Calculated properties

According to GGA-PBEsol, orthorhombic InBNAs [Pmm2] has a density of states within about 0.2 eV of the Fermi level of 0.274 states/eV per atom and a mean Fermi velocity of 6.593 10⁵ m/s. According to GGA-PBE, Sc2InGaN4 [P3m1] has a volume of 14 Å³/atom. According to GGA-PBEsol, rhombohedral YGa$_{4}$N$_{5}$ [R$\bar{3}$m] (remark: doubtful) has a hole mass (harmonic mean over directions) of 0.933 m_e. According to MACE-MPA-0 (machine-learned potential), hexagonal Ta$_{3}$Ru$_{3}$Ge$_{2}$Si [P$\bar{6}$] has a volume of 15 Å³/atom. According to DFT-LDA, hexagonal InAlS$_{3}$ [P6$_{3}$/mmc] has a lowest optical phonon at the zone centre (negative if imaginary) of -40.20 cm⁻¹. According to r²SCAN, YCo5 [P6/mmm] (+2.25% biaxial strain in the (0001) plane) has a magnetic moment of 1.3 μB/atom. Experiment gives unstrained YCo5 (P6/mmm) a saturation moment per atom of 1.35 μB. According to PET-MAD-S 1.6+D3(BJ) (machine-learned potential), TiSn2S4Se2 [P-3m1] has an elastic constant C44 of 10.28 GPa and a Poisson's ratio (Hill average) of 0.249. At the HSE06@PBE level, a sheet of SnGeS2Se2 shows a calculated band gap of 0.9 eV.